Calculated properties

Formula & Symmetry & System & Method & Remark & Result \\
\hline
NbSTe & R3m & sheet, 2 layers & PBE+D3(BJ) & doubtful & workfunction 4.91 eV \\
(111)-oriented fcc elemental ruthenium surface & - & 6.5 Å thin film & WC & - & near-Fermi-level density of states (DOS, window half-width ≈ 0.2 eV) 0.944 states/eV per atom \\